DFT results

* ScSb₃Se₄TeS [Pm]: HSE06+D3 a 7.025 Å, unit-cell edge length b 3.968 Å, c lattice constant 10.15 Å, mass density 5.336 g/cc, avg. NN distance r_NN 2.671 Å, lattice angle β of the conventional cell 103.1 degrees
* Au₂Pd₆Re [C2/m], (010)-plane biaxial strain: +0.5%: r2SCAN a 8.879 Å, unit-cell edge length b 3.933 Å, c lattice constant 8.388 Å, mass density 14.60 g/cc, avg. NN distance r_NN 2.730 Å, shortest bond length from Pd to its first coordination sphere 2.718 Å